Simulation summary

hybrid DFT (HSE06) run on wurtzite AlN (P63mc), C on N's site next to S on N's site, charge +1, spin 1/2, about Cs symmetry, nucleus: Al with 3 N at 1.87 to 1.89 Å and 1 C at 2.03 Å, 2.03 Å from the atom with the most spin finished: ²⁷Al quadrupolar coupling constant = 9.30 MHz, quadrupolar asymmetry parameter ηQ = 0.14, atomic spin population (Voronoi partitioning) = 0.071 electrons, Ns↑ − Ns↓ in the atom's PAW sphere = 0.006 electrons, p-projected spin magnetization within the atom's PAW sphere = 0.033 electrons, d-projected spin magnetization within the atom's PAW sphere = 0.014 electrons
hybrid DFT (HSE06) run on alpha-aluminum oxide, Zn(Al)-Zn(Al) complex, charge +1, spin 3/2, about C1 symmetry, nucleus: Al with 6 O at 1.83 to 1.98 Å, 1.95 Å from the atom with the most spin (remark: the ground state is unsure) finished: ²⁷Al quadrupolar coupling constant = 3.15 MHz, quadrupolar asymmetry parameter ηQ = 0.69, atomic spin population (Voronoi partitioning) = -0.011 electrons, Ns↑ − Ns↓ in the atom's PAW sphere = -0.003 electrons, p-projected spin magnetization within the atom's PAW sphere = -0.005 electrons, d-projected spin magnetization within the atom's PAW sphere = -0.003 electrons